* amorphous 2:1:2 indium-gallium-zinc oxide, O atom (bonded to 2 In and 1 Zn; 3.43 Å from the defect) at interstitial H (charge -1; as a hydroxyl; nearest metals In at 2.6 Å, In at 2.6 Å, Zn at 2.7 Å, Zn at 2.8 Å and Zn at 3.0 Å): HSE06 on r²SCAN geometries (remark: such values missed their lab check; a learned potential made the glass; it may ionize in a larger cell; metals trap two of the electrons, and in HSE06 such forms are almost never as stable as charge +1; includes a lasting rearrangement of the glass) quadrupole coupling C_Q of ¹⁷O 5.79 MHz
* amorphous InGaZnO4 of low density (4.75 g/cm³), O atom (neighbours Ga at 1.86 Å (which has 3 O), Zn at 1.95 Å (4 O), In at 2.16 Å (5 O); 2.8 Å from the defect) at an O vacancy holding two H (charge 0; as two H on metals; the missing O was bonded to 2 In, 1 Ga and 1 Zn; nearest metals Zn at 2.0 Å, Ga at 2.4 Å, In at 2.5 Å, In at 2.5 Å and Ga at 3.3 Å): LAK on r²SCAN geometries (remark: such values missed their lab check; a learned potential made the glass; the sign means little, as η is near 1) quadrupole coupling C_Q of ¹⁷O -2.35 MHz, field-gradient asymmetry η 0.95
* amorphous 2:1:1 indium-gallium-zinc oxide, O atom (bonded to 2 In, 1 Ga and 1 Zn; 2.56 Å from the defect) at an O vacancy holding one H (charge +1; as H on metal; the missing O was bonded to 2 In and 2 Zn; nearest metals Zn at 1.8 Å, Zn at 2.0 Å, In at 2.3 Å, In at 2.6 Å and Ga at 3.4 Å): HSE06 on r²SCAN geometries (remark: such values missed their lab check; a learned potential made the glass; the sign means little, as η is near 1) quadrupole coupling C_Q of ¹⁷O -1.59 MHz
* amorphous In-Zn oxide (In:Zn = 1:1), O atom (bonded to 4 In; 2.81 Å from the defect) at interstitial H (charge +1; as a hydroxyl; nearest metals In at 2.6 Å, Zn at 2.6 Å, In at 2.7 Å, In at 2.9 Å and In at 3.0 Å): DFT-r2SCAN (remark: such values missed their lab check; a learned potential made the glass; includes a lasting rearrangement of the glass) quadrupole coupling C_Q of ¹⁷O 3.07 MHz, field-gradient asymmetry η 0.23
* amorphous 1:4:1 indium-gallium-zinc oxide, O atom (bonded to 2 Ga and 1 Zn; 3.29 Å from the defect) at interstitial H (charge -1; as a hydroxyl; nearest metals Ga at 2.4 Å, Zn at 2.6 Å, In at 2.8 Å, In at 2.9 Å and Ga at 3.2 Å): LAK on r²SCAN geometries (remark: such values missed their lab check; a learned potential made the glass; metals trap two of the electrons, and in HSE06 such forms are almost never as stable as charge +1) quadrupole coupling C_Q of ¹⁷O 4.18 MHz
* amorphous In-Ga oxide (In:Ga = 3:1), O atom (bonded to 4 In; 3.80 Å from the defect) at an O vacancy (charge +2; the missing O was bonded to 4 In; nearest metals In at 2.4 Å, In at 2.5 Å, In at 2.6 Å, In at 3.1 Å and In at 3.2 Å): DFT-r2SCAN (remark: such values missed their lab check; a learned potential made the glass; includes a lasting rearrangement of the glass) quadrupole coupling C_Q of ¹⁷O -1.67 MHz, field-gradient asymmetry η 0.70
* amorphous 3:1:2 indium-gallium-zinc oxide, O atom (bonded to 1 In, 1 Ga and 2 Zn; 3.38 Å from the defect) at interstitial H (charge -1; as a hydroxyl; nearest metals In at 2.4 Å, In at 2.5 Å, Ga at 2.6 Å, Zn at 2.7 Å and Zn at 2.8 Å): HSE06 on r²SCAN geometries (remark: such values missed their lab check; a learned potential made the glass; metals trap two of the electrons, and in HSE06 such forms are almost never as stable as charge +1) quadrupole coupling C_Q of ¹⁷O 3.17 MHz
* amorphous 1:1:4 indium-gallium-zinc oxide, O atom (bonded to 1 Ga and 3 Zn; 2.90 Å from the defect) at interstitial H (charge -1; as a hydroxyl; nearest metals Zn at 2.5 Å, Zn at 2.6 Å, In at 2.7 Å, In at 2.8 Å and Zn at 2.9 Å): DFT-r2SCAN (remark: such values missed their lab check; a learned potential made the glass; it may ionize in a larger cell; metals trap two of the electrons, and in HSE06 such forms are almost never as stable as charge +1) quadrupole coupling C_Q of ¹⁷O 2.51 MHz, field-gradient asymmetry η 0.43